Computed values

TaCuNiPd (#25), 2 + 2 superlattice; MS-PBEl; density of states within about 0.4 eV of the Fermi level 0.572 states/eV per atom
Nb2Ni3 (P4/nmm); MGGAC; density of states within about 0.4 eV of the Fermi level 0.619 states/eV per atom
BaSi₂ (#191); AM05; density of states within about 0.4 eV of the Fermi level 0.538 states/eV per atom
Hg₂BiSbAs₂ (#6), 1 + 1 superlattice; HSE06; density of states within about 0.4 eV of the Fermi level 0.252 states/eV per atom